Computed values

Compound  Space group  System  Functional  Remark  Electron affinity [eV]
MgAg2GeO4  I-4  (100) surface, 5.0 Å film  HSE12s  -  4.0
monoclinic Y2Sc5N7 (100)  C2/m, #12  10.2 Å thin film  PBEsol  -  2.5
triclinic BaBi2F12  P-1, #2  atomically thin sheet, 1-layer slab  rVV10  -  8.0
monoclinic Cs2Tl3Cl5 (010)  C2/m, #12  6.8 Å thin film  HSE06  -  1.5
orthorhombic In2S3  Cmc21, #36  atomically thin sheet, 1-layer slab  LDA  -  5.1
monoclinic Cr2AgS4 (001)  C2/m, #12  10.5 Å thin film  HSE06  doubtful  4.8
CsRbCaCl4  -  (100)-oriented film, ca. 8 Å thick, outermost calcium exchanged for barium  PBEsol  -  1.6
monoclinic In3P2As (010)  Cc, #9  6.3 Å thin film  HSE06  -  4.3
monoclinic AsSeCl  P21/m, #11  atomically thin sheet, 2 monolayers  r2SCAN+D3(BJ)  -  4.9
tetragonal Ba2HfSe4 (100)  I4/mmm, #139  10.2 Å thin film  PBEsol  -  3.4
tetragonal In2GaAlTe4 (100)  I-42m, #121  16.6 Å thin film  HISS  doubtful: the cells may differ in a second way, such as a distortion that only some of them made, so their differences needn't come from the stated change  4.9
ScNbO4  C2/c  (010) surface, 5.2 Å film  WC  doubtful: the cells may differ in a second way, such as a distortion that only some of them made, so their differences needn't come from the stated change  2.8
monoclinic TlAu3O6  C2/m, #12  atomically thin sheet, 2 monolayers  rVV10  -  5.5
tetragonal Rb2PdH2 (001)  I4/mmm, #139  6.3 Å thin film  HISS  -  0.5
trigonal Cs2Sb2Al2O7 (10-10)  P-3m1, #164  9.9 Å thin film  PBEsol  -  2.9
CuGa2AsTe2  -  (100)-oriented film, about 10 Å thick, orientation given in the ordered crystal's axes, with phosphorus in place of the outermost arsenic  HISS  -  4.0
trigonal RbGeSbBr6 (11-20)  P312, #149  3.6 Å thin film  r²SCAN  -  3.7
trigonal Al4P3As (11-20)  P3m1, #156  9.7 Å thin film  HSE06  -  3.6
orthorhombic Ca2CdO3 (001)  Immm, #71  15.0 Å thin film  LDA  -  1.8
monoclinic Cu2HgGeSSe3 (010)  Cm, #8  4.0 Å thin film  HSE06  -  4.4
AlNbO4  P21212  (010) surface, 7.4 Å film  HSE06  -  3.6
LiGaSi2O6 clinopyroxene (001)  C2/c, #15  9.9 Å thin film  PBEsol  -  4.2
Lu2ZrO5  -  (001)-oriented film, about 11 Å thick, orientation given in the ordered crystal's axes, with scandium in place of the outermost lutetium  HSE06  -  1.3
cubic KSrRhH6 (110)  F-43m, #216  10.8 Å thin film  rev-vdW-DF2  -  2.3